[PBEsol (partly with r²SCAN force constants) + T-matrix and Boltzmann transport] C (Fd-3m), Y on C's site, charge -1, no free-carrier scattering, 1e20 defects/cm³ (remark: the same calculation in r2SCAN missed its lab check on dopants that give free carriers; from a small supercell, whose images affect the defect strongly): phonon thermal conductivity at 300 K with mean free paths limited to 20 nm by boundary scattering = 60.4 W m-1 K-1, phonon thermal conductivity at 300 K with mean free paths limited to 100 nm by boundary scattering = 152 W m-1 K-1, phonon thermal conductivity at 300 K with mean free paths limited to 1000 nm by boundary scattering = 271 W m-1 K-1
[PBEsol (partly with r²SCAN force constants) + T-matrix and Boltzmann transport] MgO (magnesium oxide), Mg-site Zr, N_defect = 1e20 cm^-3, charge state +2, free-carrier scattering omitted (remark: the same calculation in r2SCAN missed its lab check on dopants that give free carriers): κ_L (300 K, defect mass perturbation only) = 44.8 W m-1 K-1